DFT results

crystal & space group & theory & directionally averaged Drude plasma energy [eV] \\
\hline
ScMnGe & P-62m, No. 189 & r2SCAN+rVV10, from the Fermi surface & 1.32 \\
AgCd3 & P-6m2, No. 187 & r2SCAN, from the Fermi surface & 7.75 \\
Ta3B4 & Immm, No. 71 & r2SCAN, from the Fermi surface & 5.98 \\
YTlSn & Cmcm, No. 63 & r2SCAN+rVV10, from the Fermi surface & 4.85 \\
CaNiGe2 & Cmcm & r2SCAN, from the Fermi surface & 4.79 \\
ZrSiTe & P4/nmm, No. 129 & r2SCAN+D4, from the Fermi surface & 3.50 \\
NbMoB & Cmcm, No. 63 & r2SCAN, from the Fermi surface & 4.52 \\
MgTi3N4 & Pm-3m, No. 221 & r2SCAN, from the Fermi surface & 5.61 \\